Crystal; Symmetry; System; Functional; Remark; Result
Sc5Si3; P63/mcm; Ti substituting for Sc (8-fold site), 1 in 30; MS1; -; average DOS within approximately ±0.4 eV of the Fermi level 0.600 states/eV per atom
PdS; P6₃/mmc, #194; -; MS-PBEl; -; average DOS within approximately ±0.4 eV of the Fermi level 0.554 states/eV per atom
Mo₈P₅; Pm, #6; carbon at the phosphorus position (site 3 of 5), 1 in 10; hybrid DFT (HSE06); -; average DOS within approximately ±0.4 eV of the Fermi level 0.419 states/eV per atom
Mo₃Ti₅C₂N₂; C2, #5; neutral molybdenum vacancy defect (next to 1 C and 2 N), 36-atom cell; r²SCAN+SOC; -; average DOS within approximately ±0.4 eV of the Fermi level 0.570 states/eV per atom
Al₄Ga₃AgCa₂; C222, #21; -; DFT-LDA; -; average DOS within approximately ±0.4 eV of the Fermi level 0.286 states/eV per atom
Sr2CoO2Br2; I4/mmm; P substituting for O, 1 in 10; HSE06+D3(BJ); -; "average DOS within approximately ±0.4 eV of the Fermi level 0.002 states/eV per atom; total magnetic moment per cell 14 Bohr magnetons; highest spin magnetic moment among all atomic sites 2.608 Bohr magnetons"
Al₂Co₃Ti; Cmmm, #65; neutral titanium vacancy defect, 36-atom cell; DFT (PBEsol); -; "average DOS within approximately ±0.4 eV of the Fermi level 0.568 states/eV per atom; total magnetic moment per cell 0.000 Bohr magnetons; highest spin magnetic moment among all atomic sites 0.000 Bohr magnetons"
Ti2Rh; I4/mmm; Ta substituting for Ti, 1 in 18; DFT (r2SCAN); -; average DOS within approximately ±0.4 eV of the Fermi level 0.549 states/eV per atom
rhombohedral BaBiO3; R-3; Ge substituting for Bi (site 2 of 2), 1 in 6; DFT (PBEsol); -; average DOS within approximately ±0.4 eV of the Fermi level 0.114 states/eV per atom
Rh₅Mg₂B₄; Fmmm, #69; nitrogen at the boron position, 8.33% N; mBEEF; -; average DOS within approximately ±0.4 eV of the Fermi level 0.179 states/eV per atom
RuNb₄; C2/m, #12; -; rVV10; -; average DOS within approximately ±0.4 eV of the Fermi level 0.692 states/eV per atom
Zn₂Ca₅Sb; Fmmm, #69; neutral zinc vacancy defect (site 1 of 2), 32-atom cell; DFT (r2SCAN); -; average DOS within approximately ±0.4 eV of the Fermi level 0.788 states/eV per atom
Ga₃Rh₂IrFe₃Ti₂Hf; Cm, #8; -; OFR2; -; average DOS within approximately ±0.4 eV of the Fermi level 0.296 states/eV per atom
Zr₂Mn₂CGe₂; I4/mmm, #139; -; DFT (r2SCAN); -; "average DOS within approximately ±0.4 eV of the Fermi level 0.449 states/eV per atom; DOS spin polarization near E_F -10.50 %; highest spin magnetic moment among all atomic sites 3.038 Bohr magnetons"
Sc3IrO; Cmcm; Se substituting for O, 1 in 6; DFT (PBEsol); -; average DOS within approximately ±0.4 eV of the Fermi level 0.744 states/eV per atom
Ru₂Sr₂As₂N; C2/m, #12; antimony at the arsenic position, 1 in 8; DFT (r2SCAN); -; average DOS within approximately ±0.4 eV of the Fermi level 0.480 states/eV per atom
Al₃Ga₅N₆P₂; Cm, #8; germanium at the phosphorus position (next to 3 Al and 1 Ga), 1 in 4; DFT (PBEsol); -; average DOS within approximately ±0.4 eV of the Fermi level 0.058 states/eV per atom
MoSi2-type PdTi₂; I4/mmm, #139; vanadium at the titanium position, 5.56% V; hybrid DFT (HSE06); doubtful: the average over energy may be far from the value at the Fermi level itself, and can even change the other way; average DOS within approximately ±0.4 eV of the Fermi level 0.509 states/eV per atom
Sc₄La₂Ge₃O₂; I4/mmm, #139; -; DFT (r2SCAN); -; average DOS within approximately ±0.4 eV of the Fermi level 0.560 states/eV per atom
ZrHf₃S₇Te; P3m1, #156; bismuth at the zirconium position, 1 in 4; rVV10; -; average DOS within approximately ±0.4 eV of the Fermi level 0.181 states/eV per atom
IrBa₃NaO₆; R3̄c, #167; neutral barium vacancy defect, 44-atom cell; DFT (r2SCAN); doubtful: two programs disagree under PBEsol; "average DOS within approximately ±0.4 eV of the Fermi level 0.241 states/eV per atom; total magnetic moment per cell 10 Bohr magnetons; highest spin magnetic moment among all atomic sites 1.196 Bohr magnetons"
Cu₂Ti; Fd3̄m, #227; tantalum at the titanium position, 1 in 8; r²SCAN-L; -; "average DOS within approximately ±0.4 eV of the Fermi level 0.951 states/eV per atom; DOS spin polarization near E_F 24.73 %; highest spin magnetic moment among all atomic sites 1.161 Bohr magnetons"
2Ha-TaSe₂; -; calcium at the tantalum position, 1 in 8; PBEsol+SOC; -; average DOS within approximately ±0.4 eV of the Fermi level 0.590 states/eV per atom
Ru₂BiLaO₆; R3, #146; -; hybrid DFT (HSE06); doubtful: the cells may be in different spin or electronic states, so their differences needn't come from the stated change; average DOS within approximately ±0.4 eV of the Fermi level 0.415 states/eV per atom
Zr₂Br₃Cl₃; P6̄2m, #189; selenium at the bromine position, 1 in 9; rVV10; -; average DOS within approximately ±0.4 eV of the Fermi level 0.227 states/eV per atom
Bi₂Pt₇CaP₂; I4/mmm, #139; -; r²SCAN+SOC; -; average DOS within approximately ±0.4 eV of the Fermi level 0.357 states/eV per atom
Mo₃TaSe₆Te₂; P1, #1; -; MGGAC; -; average DOS within approximately ±0.4 eV of the Fermi level 0.350 states/eV per atom
BiGa₅Sr₅; P6̄m2, #187; neutral strontium vacancy defect (14-fold site), 33-atom cell; SG4; -; average DOS within approximately ±0.4 eV of the Fermi level 0.338 states/eV per atom
Cu₄Ni₄Ca₃; I4̄2m, #121; silver at the copper position, 1 in 12; BLYP; -; average DOS within approximately ±0.4 eV of the Fermi level 0.647 states/eV per atom
Ba3Mg4Zn4; I-42m; K substituting for Ba, 1 in 9; hybrid DFT (HSE06); -; average DOS within approximately ±0.4 eV of the Fermi level 0.692 states/eV per atom
B2 AlPd; -; platinum at the aluminum position, 12.5% Pt; DFT-LDA; -; average DOS within approximately ±0.4 eV of the Fermi level 0.359 states/eV per atom
Pt₂Si₃; P6₃/mmc, #194; rhodium at the silicon position (6-fold site), 1 in 18; HSEsol; -; average DOS within approximately ±0.4 eV of the Fermi level 0.249 states/eV per atom